First-principles data

Calculations on Ca₈La₈Mn₇Fe₈HfO₄₈ [P1] with r2SCAN+U yield a density ρ of 5.80 g/cc and an energy relative to the most stable decomposition products of 9 meV/atom.
Calculations on Zr₃Sn [Pm-3m] with r²SCAN yield a density ρ of 7.31 g/cc, an energy relative to the most stable decomposition products of 30 meV/atom, a cohesive energy (E_coh) of 5.48 eV atom⁻¹ and a total DOS at the Fermi energy of 0.98 per eV per atom.
Calculations on AuSn3Se2 [P4/nmm] with r²SCAN yield a density ρ of 6.82 g/cc, an energy relative to the most stable decomposition products of 153 meV/atom, a cohesive energy (E_coh) of 3.24 eV atom⁻¹ and a total DOS at the Fermi energy of 0.24 per eV per atom.
Calculations on TiTa2B2 [P4/mbm] with r²SCAN yield a density ρ of 11.80 g/cc, an energy relative to the most stable decomposition products of 2 meV/atom, a cohesive energy (E_coh) of 7.29 eV atom⁻¹ and a total DOS at the Fermi energy of 0.58 per eV per atom.
Calculations on CaIn₂Te₄ [I-4] with r2SCAN+rVV10 yield a density ρ of 5.10 g/cc and a cohesive energy (E_coh) of 3.26 eV atom⁻¹.
With r²SCAN, we obtain for AgTa₃O₈ [Ibam] a density ρ of 9.70 g/cc, an energy relative to the most stable decomposition products of 10 meV/atom and a cohesive energy (E_coh) of 6.85 eV atom⁻¹.
Measurements on Sr3AlAs3 (orthorhombic) find a density of 4.29 g/cm³ (200 K, from X-ray cell). Calculations on Sr3AlAs3 [Cmce] with GGA-PBEsol yield a density ρ of 4.36 g/cc and an energy relative to the most stable decomposition products of -38 meV/atom.
Calculations on Zr₂PdGe [P2₁/m] with r2SCAN+rVV10 yield a density ρ of 7.87 g/cc, an energy relative to the most stable decomposition products of 120 meV/atom, a cohesive energy (E_coh) of 5.88 eV atom⁻¹ and a total DOS at the Fermi energy of 0.83 per eV per atom.
With HSEsol, we obtain for Ag₈In₈Te₁₅S [C2] a density ρ of 6.01 g/cc and an energy relative to the most stable decomposition products of 6 meV/atom.
Calculations on Tl₄Nb₄O₁₃ [F-43m] with r²SCAN yield a density ρ of 7.73 g/cc, an energy relative to the most stable decomposition products of 45 meV/atom, a cohesive energy (E_coh) of 5.58 eV atom⁻¹ and a total DOS at the Fermi energy of 0.03 per eV per atom.
As measured, LaP3O9 (amorphous) has a density of 3.26 g/cm³ (melt-quenched glass). Calculations on LaP3O9 [C2221] with r2SCAN+rVV10 yield a density ρ of 3.48 g/cc, an energy relative to the most stable decomposition products of -2 meV/atom and a cohesive energy (E_coh) of 5.88 eV atom⁻¹.
With r2SCAN+rVV10, we obtain for Ag₁₈Bi₅PdSe₁₈ [P1] a density ρ of 7.69 g/cc, an energy relative to the most stable decomposition products of 62 meV/atom, a cohesive energy (E_coh) of 3.10 eV atom⁻¹ and a total DOS at the Fermi energy of 0.19 per eV per atom.
Calculations on Ba3Sn2 [R-3] with r2SCAN+rVV10 yield a density ρ of 4.87 g/cc, an energy relative to the most stable decomposition products of 86 meV/atom, a cohesive energy (E_coh) of 3.47 eV atom⁻¹ and a total DOS at the Fermi energy of 0.54 per eV per atom.
As measured, GeAs2Te4 (trigonal, R-3m) has a density of 6.26 g/cm³ (X-ray density). With r2SCAN+D4, we obtain for GeAs2Te4 [R3m] a density ρ of 6.11 g/cc and an energy relative to the most stable decomposition products of 24 meV/atom.
Calculations on Ba₃MoN₄ [Pbca] with r²SCAN yield a density ρ of 5.44 g/cc, an energy relative to the most stable decomposition products of -62 meV/atom and a cohesive energy (E_coh) of 4.95 eV atom⁻¹.
With r²SCAN, we obtain for Nb₈W₂Mo [C2/m] a density ρ of 10.52 g/cc, an energy relative to the most stable decomposition products of 8 meV/atom, a cohesive energy (E_coh) of 6.68 eV atom⁻¹ and a total DOS at the Fermi energy of 0.93 per eV per atom.
Calculations on BaInIO₆ [P312] with r²SCAN yield a density ρ of 5.44 g/cc, an energy relative to the most stable decomposition products of -43 meV/atom and a cohesive energy (E_coh) of 4.06 eV atom⁻¹.
Calculations on Ca₂NiIrO₆ [P2₁/c] with r²SCAN yield a density ρ of 6.31 g/cc, an energy relative to the most stable decomposition products of -7 meV/atom and a cohesive energy (E_coh) of 5.25 eV atom⁻¹.
Calculations on TiWB [C2/m] with r²SCAN yield a density ρ of 10.99 g/cc, an energy relative to the most stable decomposition products of 69 meV/atom, a cohesive energy (E_coh) of 6.83 eV atom⁻¹ and a total DOS at the Fermi energy of 0.55 per eV per atom.
Calculations on LiRhGa₂ [Fm-3m] with r²SCAN yield a density ρ of 7.64 g/cc, an energy relative to the most stable decomposition products of -8 meV/atom and a cohesive energy (E_coh) of 3.75 eV atom⁻¹.
Calculations on KBePO₄ [Pna2₁] with r²SCAN yield a density ρ of 2.72 g/cc, an energy relative to the most stable decomposition products of -85 meV/atom and a cohesive energy (E_coh) of 5.47 eV atom⁻¹.
Calculations on La₄Ti₃O₁₂ [R-3] with r2SCAN+rVV10 yield a density ρ of 6.39 g/cc, an energy relative to the most stable decomposition products of -10 meV/atom and a cohesive energy (E_coh) of 7.19 eV atom⁻¹.
Calculations on Cu₁₆Al₃₂F [I-42m] (no spin) with r²SCAN yield a density ρ of 4.49 g/cc, a cohesive energy (E_coh) of 3.85 eV atom⁻¹ and a total DOS at the Fermi energy of 0.303 per eV per atom.
With r²SCAN, we obtain for Hf₂TcGa₂ [Pbam] a density ρ of 11.50 g/cc, an energy relative to the most stable decomposition products of -6 meV/atom, a cohesive energy (E_coh) of 5.51 eV atom⁻¹ and a total DOS at the Fermi energy of 0.37 per eV per atom.
Calculations on V7Ga [F4132] with r²SCAN yield a density ρ of 6.61 g/cc, a cohesive energy (E_coh) of 4.59 eV atom⁻¹ and a total DOS at the Fermi energy of 1.195 per eV per atom.
With r²SCAN, we obtain for Zr31MoN32 [Pm-3m] a density ρ of 7.30 g/cc, an energy relative to the most stable decomposition products of 26 meV/atom, a cohesive energy (E_coh) of 7.12 eV atom⁻¹ and a total DOS at the Fermi energy of 0.31 per eV per atom.
Calculations on EuYIn [P63/mmc] with r²SCAN yield a density ρ of 6.53 g/cc, an energy relative to the most stable decomposition products of 9 meV/atom, a cohesive energy (E_coh) of 3.38 eV atom⁻¹ and a total DOS at the Fermi energy of 0.47 per eV per atom.
Calculations on Ba2Pt2In [C2/c] with r2SCAN+rVV10 yield a density ρ of 9.54 g/cc, an energy relative to the most stable decomposition products of -9 meV/atom, a cohesive energy (E_coh) of 4.68 eV atom⁻¹ and a total DOS at the Fermi energy of 0.30 per eV per atom.
With r2SCAN0, we obtain for Ca23Zr4VO32 [Cmmm] a density ρ of 3.61 g/cc and an energy relative to the most stable decomposition products of 21 meV/atom.
With r2SCAN+rVV10, we obtain for InSb₃Te₆ [P2₁/m] a density ρ of 6.06 g/cc, an energy relative to the most stable decomposition products of 72 meV/atom and a cohesive energy (E_coh) of 2.73 eV atom⁻¹.
With r²SCAN, we obtain for ScB₃O₆ [Ibam] a density ρ of 3.23 g/cc, an energy relative to the most stable decomposition products of 67 meV/atom and a cohesive energy (E_coh) of 6.82 eV atom⁻¹.
With r²SCAN, we obtain for Ag₄Si [I4/m] a density ρ of 9.09 g/cc, an energy relative to the most stable decomposition products of 173 meV/atom, a cohesive energy (E_coh) of 3.06 eV atom⁻¹ and a total DOS at the Fermi energy of 0.27 per eV per atom.